At the r2SCAN level, Nb3 Ta1 W3 (#63) shows a density of 14.12 g/cm³, a mean distance to the nearest neighbour of 2.781 Å, a lattice constant a of 4.561 Å, a lattice constant b of 22.88 Å, a lattice constant c of 4.560 Å and a mean distance from Ta to its 14 nearest neighbours of 3.001 Å. At the r²SCAN+D3(BJ)-ATM level, the ordered Sr0.5Ca0.5Ag (110) surface (#123) (10.6 Å thick film) shows a density of states within about 0.2 eV of the Fermi level of 0.719 states/eV per atom. At the HSE06 level, a (010) film of Ni2 Pt1 (thickness of about 11 Å, with substitution of the outermost Ni by Fe) shows a net moment of 1.1 μB/atom. According to HSE06, a neutral Ni antisite on the Co site (site 1 of 2) in Co3 Cu1 Ni4 (#10) (calculated in a cell of 32 atoms) has a density of states within about 0.4 eV of the Fermi level of 0.259 states/eV per atom, a spin polarisation near the Fermi level of -20.56 %, a net spin moment of the cell of 34.7 μB and a largest spin moment on one atom of 2.197 μB. According to v2-sregTM, Mg4Pd3 (R-3) (remark: doubtful) has a density of states within about 0.4 eV of the Fermi level of 0.394 states/eV per atom. According to HSE06, ordered CdS0.6Se0.4 (#5) has a calculated widest gap near the Fermi level of 1.836 eV and a calculated gap between filled and empty levels of 1.836 eV. According to r2SCAN, a neutral Bi antisite on the Ga site (5-fold site) in Bi1 Ga3 Pt4 Sr2 (#21) (30-atom host supercell, chemical potentials taken from the elemental phases) has a defect formation energy of 1.1 eV. According to MS0, Sn substituting for Al in inverse perovskite Ce3AlC (on 1 of 8 sublattice sites) has a density of states within about 0.4 eV of the Fermi level of 1.127 states/eV per atom, a spin polarisation near the Fermi level of 45.97 %, a net spin moment of the cell of 20.16 μB and a largest spin moment on one atom of 0.702 μB. According to r2SCAN, Bi1 Ga1 O8 V2 (#2) has a lattice constant a of 4.821 Å, a lattice constant b of 5.951 Å, a lattice constant c of 10.04 Å, a density of 6.016 g/cm³, a mean distance to the nearest neighbour of 1.814 Å and a mean distance from Ga to its 5 nearest neighbours of 1.943 Å. At the r2SCAN level, a neutral vacancy on the Sb sublattice (site 1 of 3) in Ag1 Cu3 Sb4 Sr2 (#115) (calculated in a cell of 30 atoms) shows a density of states within about 0.4 eV of the Fermi level of 0.296 states/eV per atom. At the HSE06 level, Au1 In8 Pd6 (#148) shows a density of states within about 0.4 eV of the Fermi level of 0.303 states/eV per atom. At the PBEsol level, In substituting for Ag in Ag1 P1 Pd5 (#123) (on 1 of 4 sublattice sites) shows a density of states within about 0.4 eV of the Fermi level of 0.500 states/eV per atom. According to PBEsol, Cs2SnCl2At2 (I4/mmm) has a mean electron mass of 0.25 m_e. According to PBEsol, the (001) surface of AuAg (Imma) (16.2 Å film) has a calculated band gap of 0.0 eV. At the PBEsol level, the Ca1 Ni2 O5 (100) surface (#59) (3.6 Å thick film) shows a surface energy of 0.4 J/m2. At the PBEsol level, Au1 La3 Zn2 (#123) shows a volume of 25 Å³/atom. At the HSE06 level, I1 N1 Zn2 (#62) shows a calculated widest gap near the Fermi level of 2.866 eV and a calculated gap between filled and empty levels of 2.866 eV. According to PBEsol+DMFT, PdSnS4 (P2/m) has a largest lasting moment of a d shell in the paramagnet of 0.000 μB and a largest instantaneous moment of a d shell of 0.987 μB. According to r2SCAN, the O4 Ta1 Y1 (110) surface (#109) (9.8 Å thick film) has an ionization energy of 7.4 eV. At the PBEsol level, a neutral vacancy on the Ti sublattice (next to 2 In and 10 Ti) in In1 Ti5 (#189) (calculated in a cell of 36 atoms) shows a density of states within about 0.4 eV of the Fermi level of 1.170 states/eV per atom. At the r2SCAN level, Ga substituting for Al (12-fold site) in CoAg2Al2 (I4mm) (1 in 10) shows a lattice constant a of 3.003 Å, a lattice constant c of 16.50 Å, a mean distance from the doped site to its 12 nearest neighbours of 2.853 Å and a change in volume per atom of 0.323 %. At the HSE06 level, Al1 As3 B1 Ga1 (#8) shows a calculated band gap of 1.3 eV. According to HISS, Pt substituting for Pd (5-fold site) in Al1 Pd3 Si4 Sr2 (#21) (on 1 of 9 sublattice sites) has a density of states within about 0.4 eV of the Fermi level of 0.285 states/eV per atom. According to OFR2, Ga3 N2 P1 (#5) (remark: doubtful: it includes the strain energy of another functional's geometry) has an energy of formation of -0.5 eV/atom.